Calculated properties

r2SCAN+rVV10 gives the short-circuited Pt/PbTiO3/Pt heterostructure (tetragonal P4mm film, all layers (001)-oriented) (9 cation planes thick, ending in TiO2, fcc Pt strained to fit the film, abrupt single-domain model) (remark: this method missed its lab check; the film is so thin that its interfaces distort its middle; a band edge is near the Fermi level in r2SCAN+rVV10, so carriers may spill into the film; includes any change in the interface's bonding) a switching-induced shift of the electron injection barrier (P away from minus toward the electrode) of 0.62 eV, a change in electron barrier height on polarisation reversal (away from the electrode minus towards it, rescaled to a thick film) of 0.80 eV and an effective screening length of 0.039 Å.

PBEsol on r2SCAN+rVV10 geometries predicts that a short-circuited Mo(110)/ZrO2(001)/Mo(110) capacitor with a polar Pca2_1 film (8 cation planes thick, bcc Mo strained to fit the film, abrupt single-domain model, polarization counted from cubic fluorite) (remark: the same calculation in r2SCAN+rVV10 missed its lab check; includes any change in the interface's bonding) has a switching-induced shift of the electron injection barrier (P away from minus toward the electrode) of 0.19 eV.